According to PBEsol with spin–orbit coupling, the scandium bismuth selenide Sc5Bi4Se (I4/mmm) has a median phonon energy weighted by contribution to the resistivity at 77 K of 8.7 meV.
At the DFT-r2SCAN level, the scandium indium aluminum oxide ScIn2AlO6 (R3) shows an avg. on-site spring constant k of Sc of 265 N/m, an avg. on-site spring constant k of In of 269 N/m, an avg. on-site spring constant k of Al of 262 N/m and an avg. on-site spring constant k of O of 209 N/m.